{"compound": "low-density amorphous InGaZnO4 (5.24 g/cm³)", "system": "O atom (neighbours Ga at 1.91 Å (which has 4 O), Zn at 1.97 Å (4 O), Zn at 2.04 Å (4 O), In at 2.32 Å (4 O); 3.29 Å from the defect) at an O vacancy holding one H (charge 0; as H on metal; the missing O was bonded to 1 In, 1 Ga and 1 Zn; nearest metals Zn at 2.1 Å, Ga at 2.2 Å, In at 2.3 Å, Zn at 2.8 Å and In at 3.0 Å)", "method": "LAK on r2SCAN geometries", "remark": "not checked against measurements; a learned potential made the glass; this form is never the stable one in HSE06", "isotropic component of the ¹⁷O hyperfine tensor [MHz]": -115, "¹⁷O HFC tensor principal value of least magnitude [MHz]": -104, "intermediate-magnitude principal component of the oxygen-17 hyperfine interaction [MHz]": -104, "largest-magnitude ¹⁷O A-tensor principal component [MHz]": -138}
{"compound": "pristine Rh(111)", "system": "C atom (in CH3; bonded to 3 H, and to 3 Rh of the surface) of the adsorbed product of the step InMe3 → InMe2* + Me*, at a coverage of 1.01/nm²", "method": "PBEsol ΔSCF on r2SCAN+rVV10 geometries", "remark": "its lab check passed, but had no case like this; the product may have lower forms", "BE(C 1s) relative to the Fermi edge with single-line experimental calibration [eV]": 284.11}
{"compound": "amorphous Si3N4 with 4.3 NH2 and 4.3 NH per nm²", "system": "reaction N-H* + MoCl5 → N-MoCl4* + HCl at a full inhibitor layer of butylamine (bound by BuNH2 → C4H11N*; 1.7 per nm²), 1.16 nm² cell, gas at 10 Pa", "method": "transition-state theory on optB88-vdW//r2SCAN+rVV10", "remark": "not checked against measurements; an unconfirmed saddle; its edge-sharing tetrahedra may be unusually reactive; one patch of a glass that a learned potential made; the separated products may be too high; the slab has a lower form; with estimated vibrations", "log10 of the net rate per site in s⁻¹ at 250 °C, ignoring competing reactions": 4.1, "log10 of the net rate per site in s⁻¹ at 400 °C, ignoring competing reactions": 4.1, "log10 of the net rate per site in s⁻¹ at 550 °C, ignoring competing reactions": 4.0}
{"compound": "HfZrO4", "space_group": "Cmmm", "system": "Zn on Zr's site", "method": "DD-RSH-CAM", "highest stable defect charge state [e]": 3, "lowest stable charge state [e]": -2}
{"compound": "polar orthorhombic (Pca21) ZrO2 with La on 6.25% of the cation sites and F on 3.12% of the anion sites", "system": "σ = 0, single SQS configuration, Zr30La2O62F2", "method": "r²SCAN", "average clamped static dielectric constant": 26.7, "ε11^S (static, a = long axis)": 21.9, "εb at fixed strain (static)": 28.7, "ε33^S (static, polar axis c)": 29.5}
{"compound": "polar o-phase (Pca21) HfO2 (011) film with 8 layers of metal ions and vacuum on both sides", "system": "ε_biaxial = -1.5%, bare slab, polar axis ∥ [001], +/− faces defined by as-cut P", "method": "r2SCAN+rVV10", "remark": "this method missed its lab check; the film left that phase as it relaxed, and what it became depends on the search", "(d_7,8 − d_bulk)/d_bulk for cation planes numbered from the +P face [%]": -34.7}
{"compound": "reaction Zn(C2H5)2(g) + MoO2Br2(g) → Mo(s) + ZnBr2(g) + C2H6(g) + 2 CO(g) + 2 H2(g)", "method": "ωB97M-V with measured sublimation enthalpies", "remark": "this method missed its lab check", "ΔrH(298 K) [eV]": -0.79}
{"compound": "amorphous SiO2 with 4.1 OH/nm²", "system": "reaction [C4H10O2Si]H* + Ru(EtCp)2 → [C4H10O2Si]Ru(EtCp)* + EtCpH (Ru(EtCp)2 = bis(ethylcyclopentadienyl)ruthenium) at a full inhibitor layer of butyltrihydroxysilane (bound by Si(nBu)(OH)3 + H* → SiC4H11O2* + H2O; 2.8 per nm²), less one molecule per cell,, at a gas pressure of 10 Pa, in a 1.45 nm² simulation cell", "method": "transition-state theory on HSE06-D3(BJ)//r2SCAN+rVV10", "remark": "not checked against measurements; an unconfirmed saddle; one patch of a glass that a learned potential made; the product can fall back, so it assumes a further step that takes 1 s; the separated products may be too high; the slab has a lower form; with estimated vibrations", "log10 of the net rate per site in s⁻¹ at 150 °C, ignoring competing reactions": -20.2, "log10 of the net rate per site in s⁻¹ at 250 °C, ignoring competing reactions": -16.3, "log10 of the net rate per site in s⁻¹ at 350 °C, ignoring competing reactions": -14.0}
{"compound": "the gas-phase ligand exchange SiBr4 + Si2H6 → SiHBr3 + SiH3SiH2Br", "method": "ωB97M-V//ωB97X-D3(BJ)", "remark": "not checked against measurements", "enthalpic barrier at 298 K from infinitely separated reactants along the singlet reaction path [kJ/mol]": 174.2}
{"compound": "hydroxylated (0001) surface of α-Al2O3 with a bridging OH density of 15.3 nm⁻²", "system": "surface Al atom (bonded to 5 O, and to F of the adsorbate; 1.3 Å below the adsorbate-free surface's top heavy atom; one of 2 alike) beside reacted SnF4 (split into F3HOSn (with OH from the slab, on O) and F (on Al)), at a coverage of 0.73/nm²", "method": "PBEsol ΔSCF on r2SCAN+rVV10 geometries", "remark": "its lab check passed, but had no case like this; its calibration, in a metal, may not carry over; other products may be lower", "Al 2p3/2 BE (vs. E_vac of the adsorbate-free surface, one-point calibration to experiment) [eV]": 77.70}
{"compound": "wurtzite-type AlN with beryllium substituted on 4.17% and silicon on 4.17% of the cation sites", "system": "fully relaxed, single Al44Be2Si2N48 SQS, single domain", "method": "LDA", "remark": "not checked against measurements", "C11 [GPa]": 398, "C12 [GPa]": 143, "C13 [GPa]": 112, "C33 [GPa]": 373, "C44 [GPa]": 117}
{"compound": "wurtzite AlN", "space_group": "P63mc", "system": "vacancy of Al next to interstitial H, charge +1, spin 3/2, about Cs symmetry, nucleus: Al with 4 N at 1.87 to 1.89 Å, 1.89 Å from the atom with the most spin, mean of 2 alike", "method": "PBEsol on HSE06 geometries", "remark": "a state with opposed spins is lower; the ground state is unsure; the isotropic part lacks core polarization", "isotropic hyperfine parameter a for ²⁷Al [MHz]": -7.98, "axial hyperfine coupling constant b of ²⁷Al with A∥ = a + 2b [MHz]": 0.26}
{"compound": "Ru5Si3", "space_group": "Pbam, orthorhombic", "system": "at the r2SCAN equilibrium geometry, lattice constants ordered c < a < b", "method": "r2SCAN + SOC", "(ρ₀λ)_a, constant mean free path [×10⁻¹⁶ Ω m²]": 24.6, "ρ₀λ product along b (constant mean free path approximation) [×10⁻¹⁶ Ω m²]": 26.8, "ρ₀λ product along c (constant mean free path approximation) [×10⁻¹⁶ Ω m²]": 10.0, "ρλ product (constant mean free path, from the direction-averaged conductivity) [×10⁻¹⁶ Ω m²]": 16.9}
{"compound": "solid Ga(C5H7O3)3 (C5H7O3 has SMILES COC(=O)C=C(C)[O-])", "system": "molecular crystal, space group P-1, 2 formula units per primitive cell, hypothetical packing copied from the Al analogue", "method": "PBE0-D4//rev-vdW-DF2", "remark": "the same calculation in rev-vdW-DF2 missed its lab check on differences between like compounds", "electronic energy change on sublimation (no vibrational terms) [kJ/mol]": 133.0, "ΔH_sub(298 K) estimated as ΔE_static − 2RT [kJ/mol]": 128.0, "D4 vdW part of the vibrationless sublimation energy [kJ/mol]": 131.3}
{"compound": "Si (Fd-3m) doped with 0.463 at.% substitutional Al (2.3×10²⁰ cm⁻³)", "system": "periodic dopants in the neutral charge state, lattice vectors of the r2SCAN-relaxed undoped host, spin-orbit effects omitted", "method": "LAK on r2SCAN geometries", "remark": "the same calculation in HSE06 missed its lab check", "Drude effective mass for an equal density of holes in the rigid bands of the undoped host [m₀]": 0.349, "unscreened Drude plasma frequency of the pure host with equivalent rigid-band hole doping [eV]": 0.953}
{"compound": "wurtzite AlN with Zn on 8.33% of the cation sites and Si on 8.33% of the cation sites", "system": "(0001) film at +2% biaxial strain, one quasi-random Al40Zn4Si4N48 cell", "method": "LDA", "remark": "not checked against measurements", "static k value perpendicular to the c-axis at fixed strain": 8.85, "κ33 (static, fixed strain)": 10.42}
{"compound": "an extra La atom in organosilicate glass (SiCOH) with CH2 as a quarter of its bridges", "system": "charge +1, mean over cells' lowest sites", "method": "r²SCAN", "remark": "this method missed its lab check; the glass is a bond-switching model", "d_min(La–X), X = any neighbouring atom [angstrom]": 2.11}
{"compound": "an isolated pair of neutral Se and W atoms", "system": "lowest electronic state found, head-on collision, by centre-of-mass energy", "method": "scalar-relativistic MP2", "remark": "not checked against measurements; lacks spin-orbit coupling, which matters here", "distance of closest approach at 1 eV [angstrom]": 1.746, "distance of closest approach at 3 eV [angstrom]": 1.694, "distance of closest approach at 10 eV [angstrom]": 1.574, "distance of closest approach at 30 eV [angstrom]": 1.397, "distance of closest approach at 100 eV [angstrom]": 1.144, "distance of closest approach at 300 eV [angstrom]": 0.905}
{"compound": "gaseous MoCpMe2⁻", "system": "triplet, anion of: (cyclopentadienyl)dimethylmolybdenum", "method": "ωB97X-D3(BJ)", "remark": "a ground state's spin is unsure", "stockholder (Hirshfeld) charge on Mo [e]": 0.31, "Hirshfeld (stockholder) charge of coordinated cyclopentadienyl [e]": -0.51, "least positive Hirshfeld (stockholder) charge on one coordinated methyl group [e]": -0.41, "maximum Hirshfeld charge on a single methyl ligand [e]": -0.40, "Hirshfeld spin population on the Mo atom": 1.65, "sum of Hirshfeld atomic spin populations over the Cp ligand": 0.21}
{"compound": "splitting of adsorbed SiCl2N(C(CH3)(NCH3))(CH3) into surface-bound SiCl2 and N,N'-dimethylacetamidinate fragments on the CsCl-type RuSi(110) face terminated by both ruthenium and silicon", "system": "Me-amd: N,N'-dimethylacetamidinate", "method": "harmonic transition-state theory on rev-vdW-DF2", "remark": "this method missed its lab check on barriers", "log10 k_fwd (s⁻¹) at 200 °C": 8.8, "log10 k_fwd (s⁻¹) at 300 °C": 9.5, "log10 k_fwd (s⁻¹) at 400 °C": 10.0}
{"compound": "RhAl", "space_group": "Pm-3m", "system": "randomly placed F atoms on Rh sites, 2.8 per 100 lattice sites, or 6% of the Rh sites", "method": "LDA on PBEsol geometries", "remark": "many defects may have changed form on relaxing", "N(EF) [states/(eV atom)]": 0.20}
{"compound": "amorphous In-Ga-Zn-O (In:Ga:Zn = 2:3:1)", "system": "O atom (bonded to 1 In and 2 Ga at 1.84 to 2.14 Å), pristine structure from quench run 1", "method": "HSE06 on r2SCAN geometries", "remark": "such values missed their lab check; a learned potential made the glass", "C_Q (e²qQ/h) of ¹⁷O [MHz]": 6.20}
{"compound": "isolated neutral Rb–Ta diatomic system", "system": "lowest state found, referenced to the free atoms", "method": "scalar-relativistic Hartree-Fock", "remark": "not checked against measurements", "pair potential V(r) at r = 0.35 Å [eV]": 9179.4, "pair potential V(r) at r = 0.4 Å [eV]": 6287.0, "pair potential V(r) at r = 0.45 Å [eV]": 4439.3, "pair potential V(r) at r = 0.5 Å [eV]": 3177.5, "pair potential V(r) at r = 0.6 Å [eV]": 1662.5, "pair potential V(r) at r = 0.7 Å [eV]": 939.6}
{"compound": "SH⁻ + B DEA channel of gaseous B(SH)", "method": "r2SCAN-D4//ωB97X-D3(BJ)", "remark": "not checked against measurements", "thermochemical onset at 0 K [eV]": 1.86}